AlCl3 adsorbed on bare ZrN(100), coverage 0.73 per nm², intact by r²SCAN+rVV10 -> net Bader charge on the adsorbate -0.08 e, work function change on adsorption 0.62 eV
SiICH3 adsorbed on Si-terminated PtSi(011) (axes b < a < c) by rev-vdW-DF2 -> net Bader charge on the adsorbate 0.36 e, work function change on adsorption (one adsorbate per 1.58 nm²) -0.48 eV, highest harmonic wavenumber of the adsorbate 3030 cm-1
SiH4 adsorbed on α-quartz SiO2(10-10) with 7.6 vicinal silanols per nm², coverage 0.76 per nm², intact by r²SCAN+rVV10 -> net Bader charge on the adsorbate 0.01 e, vacuum level shift on adsorption -0.01 eV
CNC(CH3)NC/Ni(111) adsorption system by rev-vdW-DF2 -> net Bader charge on the adsorbate -0.71 e, work function change on adsorption (one adsorbate per 0.85 nm²) -0.62 eV, highest harmonic wavenumber of the adsorbate 3065 cm-1